- bare α-Al2O3(0001), surface Al atom (bonded to 3 O, and to C of the adsorbate; 0.5 Å above the adsorbate-free surface's top heavy atom; one of 2 alike) beside reacted InMe3 (split into CH3In (on O) and 2 × CH3 (on Al)), coverage 0.73 per nm²: HSE06 ΔSCF on r²SCAN+rVV10 geometries (remark: its lab check passed, but had no case like this; other products may be lower) binding energy offset of the aluminum 2p3/2 photoemission peak from the substrate's own peak -0.90 eV
- MeNH2 adsorbed on bare W(110), adsorbed as the whole molecule, 0.88 per square nanometre: r²SCAN+rVV10 q_ads (Bader, net) 0.05 e, ΔWF on adsorption -0.88 eV
- orthorhombic disilicon dinitride oxide (No. 36), complex of a H interstitial and a H interstitial, charge 0, atom: N with 3 Si at 1.71 to 1.72 Å, 4.5 Å from the defect: HSE06 ΔSCF on r²SCAN geometries (remark: such values missed their lab check) E_B(N 1s) − E_B(N 1s, perfect crystal) -0.07 eV
- TiO2 (anatase, 8 f.u.) with In on 2 of the Ti sites and Cl on 2 of the O sites, clamped single-domain crystal at 0 K, lowest-energy atomic arrangement found, optimized at zero stress, space group Cm, referred to ideal anatase axes a ≤ b: LDA (remark: the same calculation in r2SCAN+rVV10 missed its lab check; the anatase cell is probably only metastable) average static permittivity ⟨ε_s⟩ 16.7, ε_a(0) 20.3, static permittivity ε_b 13.7, ε_c(0) 16.2